First-principles data

- MoS2Te2Ti in No. 156: r²SCAN density of states within about 0.4 eV of the Fermi level 0.356 states/eV per atom
- Ru2TaV in No. 123: PBEsol elastic Debye temperature 356.2 K
- HfPt2S6 in No. 12, nanosheet, 1L: PBE+D3(BJ) cleavage energy 0.46 J/m²
- (010)-oriented AsGa4PSb2 surface in No. 8, slab thickness = 6.2 Å: HSE06@PBE ionization potential 5.17 eV
- (001)-oriented Sb2Sn2Ti3 surface in No. 12, slab thickness = 10.7 Å: PBEsol density of states within about 0.2 eV of the Fermi level 0.854 states/eV per atom
- IrCu in P-6m2, (11-20) surface, 5.3 Å film: PBEsol mean distance to the nearest neighbour 2.497 Å, distance between the film's outermost nuclei 3.803 Å, shortest distance between two atoms 2.452 Å
- (001)-oriented cubic CoSe2 surface, slab thickness = 5.8 Å: PET-OMat-S (machine-learned potential) surface energy 0.34 J/m²
- Al4BaCaGa4 in No. 65: rSCAN (remark: doubtful: it includes the strain energy of another functional's geometry) energy of mixing from BaCaAl8 and BaCaGa8 in the Cmmm structure -45.18 meV/atom
- (0001)-oriented Co2Fe3 surface in No. 166, slab thickness = 12.3 Å: r²SCAN work function 4.37 eV
- fluorite CdF2 in Fm-3m, (110) surface, 9.4 Å film: HSE06@PBE electron affinity 3.77 eV [measured: CdF2 (fluorite, Fm-3m): electron affinity = 4 eV (single crystal, photoemission yield)]
- AlGa5P6 in No. 8: PBE computed band gap 1.62 eV
- (100)-oriented As2CuY surface in No. 129, slab thickness = 3.9 Å: vdW-DF work function 4.16 eV